Computed values

When Mg2Pt (Pnma) is calculated with r2SCAN, the first-neighbor distance r(Mg–Pt) is 2.61 Å.